Computed values

Compound; Space group; System; Functional; Remark; Result
ordered Mg₀.₈Zn₀.₂Se; #160; cell parameters taken from Mg₄ZnS₅; hybrid DFT (HSE06); -; computed energy gap 3.62 eV
InGa3P4; P3m1; -; GFN1-xTB (tight binding); -; mean atomic volume 23.2 Å³ per atom
ScNbGa; P4/nmm; -; hybrid DFT (HSE06); -; electronic DOS in a window of about ±0.2 eV centered on the Fermi energy 0.307 states/eV per atom
MgLa₂HfO₆; #146; -; HSE06+BSE; doubtful; "lowest direct exciton binding energy 0.687 eV; energy of the first bright exciton 5.752 eV; refractive index at λ = 589 nm from the Bethe–Salpeter equation 2.128"